| Crystal | Space group | System | Theory | Remark | Result |
|---|---|---|---|---|---|
| the Σ51 (551)[1-10] symmetric tilt grain boundary in rock-salt MgO | - | - | DFT (r2SCAN) | a lower structure may exist | r_min(Mg–Mg) 2.70 Å; shortest Mg–O separation 1.96 Å; r_min(O–O) 2.59 Å |
| A15 Mo3Os | Pm-3n | r2SCAN structure | hybrid DFT (HSE06) | - | ⟨v_F⟩ 4.75 ×10⁵ m/s |
| am-InGaZnO4 | - | Zn atom (bonded to 4 O at 1.87 to 2.14 Å), quenched sample no. 3, free of defects | LAK on r2SCAN geometries | such values missed their lab check; a learned potential made the glass | ⁶⁷Zn C_Q -26.2 MHz |
| amorphous SiO2 with 4.1 OH per nm², carrying the product of O-H* + RuCpEt(CO)2 → O-Ru(C5H5)(CO)2* + C2H6 | - | reaction Ru(C5H5)(CO)2* + H2 → RuH(CO)2* + CpH, 1.45 nm² supercell, gas pressure 10 Pa | transition-state theory on r2SCAN+rVV10 | not checked against measurements; one patch of a glass that a learned potential made; the precursor's own reaction is doubtful; the slab has a lower form; with estimated vibrations | log10(A / s⁻¹) for the reaction from the adsorbed state at 250 °C 12.0; decadic logarithm of the rate coefficient in s⁻¹ for reaction out of the adsorbed state at 250 °C -6.4 |
| MoBr2(a) → MoBr(a) + Br(a) on the Mo(110) surface with a preadsorbed boron density of 23.2 atoms/nm² | - | surface cell area 1.12 nm² | optB88-vdW//rev-vdW-DF2 | the same calculation in rev-vdW-DF2 missed its lab check on clean surfaces' barriers; no saddle, as the path falls straight to the products | ΔE_max of the proposed path vs. adsorbed reactant 0.00 eV; maximum energy along the proposed path relative to the separately adsorbed products 0.40 eV |
| SiHCl2 adsorbed on Ni/Si-terminated NiSi(111) | - | - | rev-vdW-DF2 | - | shortest Si-Si bond length at the adsorbate/surface interface 2.35 Å; longest Cl-Si bond length in the adsorbate 2.08 Å; Si–H bond length in the adsorbate 1.49 Å |
| reaction CHC(a) → C2(a) + H(a) on RhSi(011) in the MnP structure with Si termination (axes b < a < c) | - | - | r2SCAN+rVV10//rev-vdW-DF2 | the same calculation in rev-vdW-DF2 missed its lab check | forward barrier E_a,fwd, referenced to the adsorbed reactant 1.90 eV |
| 3C-SiC (F-43m) with N on 6.25% of the C sites (3.0×10²¹ cm⁻³) | - | periodic array of neutral dopants, at the undoped r2SCAN lattice, no spin-orbit coupling | LAK on r2SCAN geometries | the same calculation in HSE06 missed its lab check | calculated E_g(doped) − E_g(undoped), taken between host-like band edges -0.030 eV |
| a-C:H with a hydrogen content of 36 at.% (simulation cell C96H54) | - | one triplet O2 molecule, one simulation cell's bottleneck, ring of 23 C atoms, centered 1.54 Å from the closest atom of the pristine glass, closest contact O···H = 2.02 Å | transition-state theory on r2SCAN+rVV10 | not checked against measurements; the glass is a bond-switching model; the search can miss sites where the gas takes an electron or reacts; the top is approximate, as no saddle converged; uncertain by an order of magnitude or more; a real film may be far more permeable | cell-specific log10 permeability (mol/(m s Pa), dilute gas, T = 200 °C) -29.2; cell-specific log10 permeability (mol/(m s Pa), dilute gas, T = 400 °C) -25.0 |
| system of two uncharged Ti atoms in free space | - | lowest state found, impact parameter b = 0, vs. E_cm | scalar-relativistic MP2 | not checked against measurements; far from CCSD(T), as second order isn't enough | r_min(E = 10 eV) 1.296 Å; r_min(E = 30 eV) 1.135 Å |
| transition state for gas-phase ligand exchange between TaI5 and Al(C2H5)3 to give Ta(C2H5)I4 and Al(C2H5)2I | - | singlet pathway | ωB97X-D3(BJ) | - | r_Ta–I (breaking bond) 2.83 Å; Mayer bond order of the breaking Ta–I bond 0.86; r_Al–C (breaking bond) 2.06 Å; Mayer bond order of the breaking Al–C bond 0.71; r_Ta–C (forming bond) 2.51 Å; Mayer bond order of the developing tantalum–carbon bond 0.50 |
| molecular O2 trapped interstitially in an amorphous In/Ga/Zn oxide, In:Ga:Zn = 1:1:2 | - | site by a void, relaxed structure for q = 0: triplet O2, zero metal coordination on each O | HSE06 (relaxed in HSE06) | a learned potential made the glass; not checked against measurements, and a related check on crystals missed; one site in one model; includes a lasting rearrangement of the glass | effective two-electron correlation energy (U_eff) -0.31 eV |
| β-silicon nitride | - | manganese substituting for silicon, lowest-energy configuration for each charge state | DD-r2SCAN | not checked against measurements | (0/−) CTL above the VBM 1.87 eV; pressure coefficient of ε(0/-1) − E_V 22 meV/GPa; pressure dependence of the (0/-1) level depth below E_C, d(E_C − E_T)/dP -8 meV/GPa |
| OSG (SiCOH) with a Si-CH2-Si to Si-O-Si ratio of 1:3 (Si32C16O48H32 cell) | - | reaction Si-C + HF → Si-F + H-C of one molecule with one Si-C bond, at one 1.87 Å bond picked for a low product, with the attacked Si bonded to 2 O and 2 C, and the leaving C to 2 H and 2 Si at angles of 107°, 111° and 116° to the bond, in the product | r2SCAN+rVV10 | the glass is a bond-switching model | distance between the attacked Si and the leaving C 3.58 Å; distance of the molecule's fluorine atom from the attacked silicon atom 1.60 Å; distance of the transferred hydrogen atom from the molecule's fluorine atom 2.42 Å; C(leaving)–H(transferred) distance 1.09 Å |
| amorphous oxide with a metal composition of In:Ga:Zn = 2:3:1 | - | O atom (bonded to 2 In and 1 Ga; 3.61 Å from the defect) at interstitial H (charge +1; as a hydroxyl; nearest metals Ga at 2.4 Å, Ga at 2.7 Å, In at 2.7 Å, Zn at 2.8 Å and Ga at 2.9 Å) | HSE06 on r2SCAN geometries | such values missed their lab check; a learned potential made the glass | ¹⁷O quadrupole coupling constant (C_Q) 4.95 MHz |
| NO adsorbed on Ru(0001) precovered with 1.9 (EtCp) per nm² | - | 1.59 nm² cell | optB88-vdW//rev-vdW-DF2 | the same calculation in rev-vdW-DF2 missed its lab check on clean surfaces; the clean surface's cell may differ in width | adsorption energy penalty vs. the clean surface (positive = weaker binding) -0.18 eV |
| gaseous RuO4 | - | name: ruthenium tetroxide | binary-encounter-Bethe (BEB) theory on Hartree-Fock orbitals with an ωB97M-V threshold | not checked against measurements; its ionization threshold is unsure; Hartree-Fock's electronic state may differ from DFT's | total electron-impact ionization cross section at 15 eV 0.368 Å²; total electron-impact ionization cross section at 20 eV 1.65 Å²; total electron-impact ionization cross section at 30 eV 4.27 Å²; total electron-impact ionization cross section at 50 eV 7.04 Å²; total electron-impact ionization cross section at 70 eV 8.11 Å²; total electron-impact ionization cross section at 100 eV 8.55 Å² |
| gaseous GeCl(OEt) | - | name: chloro(ethoxo)germanium | binary-encounter-Bethe (BEB) theory on Hartree-Fock orbitals with an ωB97M-V threshold | not checked against measurements | total electron-impact ionization cross section at 100 eV 12.5 Å²; total electron-impact ionization cross section at 200 eV 9.91 Å²; total electron-impact ionization cross section at 500 eV 5.79 Å²; total electron-impact ionization cross section at 1000 eV 3.50 Å² |
| dissociative electron ionisation of isolated Fe(CO)3(OH2) (products: Fe(CO)3, H2O⁺, 2 e⁻) | - | - | PBE0-D3(BJ)//ωB97X-D3(BJ) | not checked against measurements | thermodynamic threshold (T = 0 K) 13.16 eV |
| amorphous In-Ga-Zn oxide (In:Ga:Zn = 4:2:3) | - | Zn atom (bonded to 3 O and 1 H; to 4 O without the defect; 1.78 Å from the defect) at an O vacancy holding one H (charge -1; as H on metal; the missing O was bonded to 2 In and 2 Zn; nearest metals Zn at 1.8 Å, Zn at 1.9 Å, In at 2.1 Å, In at 2.5 Å and Zn at 3.6 Å) | HSE06 on r2SCAN geometries | such values missed their lab check; a learned potential made the glass; it may ionize in a larger cell; metals trap two of the electrons, and in HSE06 such forms are almost never as stable as charge +1 | ⁶⁷Zn C_Q 22.0 MHz |
| ZrO2 + 6.25 at.% Gd (cation basis), orthorhombic Pbca, antipolar, with 1.56% of O sites empty to balance the dopant charge | - | Zr30Gd2O63 SQS supercell, one configuration, matched to the polar phase's (001) plane at +1% biaxial strain, own lowest-energy orientation | DFT (r2SCAN) | not checked against measurements | pseudocubic lattice parameter, shortest axis 5.033 Å; intermediate pseudocubic lattice parameter 5.150 Å; longest edge of the pseudocubic cell 5.345 Å |
| TiN(100) (clean surface) | - | reaction [C2H3O2]* + MoO2Br2 → Br* + [C2H3O2]MoO2Br* at a full inhibitor layer of acetic acid (bound by AcOH → C2H3O2* + ½ H2; 5.6 per nm²), 1.78 nm² supercell | rev-vdW-DF2//r2SCAN+rVV10 | not checked against measurements; from a constrained structure, not a true saddle; the constraint may raise the top | apparent barrier (transition state vs. separated reactants) 0.80 eV |
| adsorbate-free Rh(111) | - | C atom (bonded to O and 2 C, and to Rh of the surface; C-O 1.40 Å, C-C 1.44 to 1.50 Å, C-surface Rh 2.12 Å) of intact adsorbed acetylacetone (enol), surface coverage 1.01 nm⁻² | PBEsol ΔSCF on r2SCAN+rVV10 geometries | not checked against measurements | core-level C 1s binding-energy shift (relative to C bonded to O and 2 C in gaseous Hacac, 1.31, 1.38 and 1.49 Å from its heavy neighbours, after adding the adsorbate-free surface's work function) -1.77 eV |
| trigonal tellurium | P3_121 | substitutional phosphorus dopant | r2SCAN+rVV10 with HSE06 band edges | this method missed its lab check | maximum stable charge state 0.00 e; lower end of the stable charge-state range -1 e |
| O vacancy adjacent to the Si(001)/SiO2 interface in model 2 | - | 0.3 Å into the amorphous SiO2 from interface 1, total charge 0, reaction: Si-Si + H2O → Si-OH + H-Si | r2SCAN+rVV10 + transition-state theory with a kT/h prefactor | one path at one site in one model; the bonds that change differ from those named; not checked against measurements | lg(k_f/s⁻¹), ZPE-corrected, at 125 °C 10.4; lg(k_f/s⁻¹), ZPE-corrected, at 400 °C 11.7; log10 k_r (s⁻¹, ZPE-corrected, T = 125 °C) -10.9; log10 k_r (s⁻¹, ZPE-corrected, T = 400 °C) -0.9 |
| gaseous Al(dmae)⁺ | - | doublet, cation of: (2-dimethylaminoethoxo)aluminium | ωB97X-D3(BJ) | - | Hirshfeld charge on Al 0.67 e; Hirshfeld charge on the 2-dimethylaminoethoxo ligand 0.33 e; spin population (Hirshfeld) of the aluminum atom 0.84; Hirshfeld spin population on the 2-dimethylaminoethoxo ligand 0.15 |
| rutile-structured TiO2 with Ti-site Si substitution (3 in 8 f.u.) | - | one quasi-random cell, stress-free, space group C2/m, the ideal rutile cell's axes a ≤ b | DFT-LDA | the same calculation in PBEsol on the r2SCAN+rVV10 structure missed its lab check; functionals give different space groups | optical dielectric constant ε_opt (E ∥ a) 5.82; high-frequency dielectric constant along b 5.82; ε_∞ (E ∥ c) 6.70 |
| short-circuited Pt/PbTiO3/Pt heterostructure (tetragonal P4mm film, all layers (001)-oriented) | - | 17 cation planes thick, ending in TiO2, fcc Pt strained to fit the film, abrupt single-domain model, with Zr in place of all the outermost cations at its top interface, polarized away from the top interface, at the interface that the polarization points away from | r2SCAN+rVV10 | not checked against measurements | out-of-plane separation Δz between the film's outermost cations and the electrode's terminating plane 2.66 Å; interface-plane rumpling on the electrode side 0.00 Å; QTAIM charge per unit area on the closer half of the electrode 2.09 e/nm²; average Bader charge of the film's outermost O atoms -1.18 e; maximum vertical offset Δz of the film's O from its outermost cations (positive toward the electrode) 0.58 Å |
| one magnesium atom on an unsupported, defect-free monolayer of GaSe | - | - | rev-vdW-DF2 on r2SCAN+rVV10 geometries | not checked against measurements | activation energy for penetration of the sheet from its lowest-energy site 1.79 eV |
| the asymmetric 50.1° grain boundary (2 -3 0)/(-2 8 -7) (Σ39) in L12 Al3Sc | - | - | DFT (r2SCAN) | - | excess volume per area, ΔV/A 0.43 Å; min. Al-Al interatomic distance, d_min 2.48 Å; d_min(Al-Sc) 2.75 Å; min. Sc-Sc interatomic distance, d_min 3.01 Å |
| aqueous [In(C2O4)3]³⁻ | - | distorted octahedral, singlet, ligand bound by 6 carboxyl O; ligand, in any protonation state: oxalate | B3LYP-D4/C-PCM with no outer waters | - | In–O_carboxyl bond distance 2.182 Å |
| reaction 3 MoCl4(g) + 7/2 SiH2I2(g) → Mo3Si(s) + 5/2 SiCl2(g) + 7 HCl(g) + 7 I(g) | - | - | CCSD(T) with measured sublimation enthalpies and rev-vdW-DF2's formation energy of the solid | - | reaction enthalpy at 298 K 8.82 eV |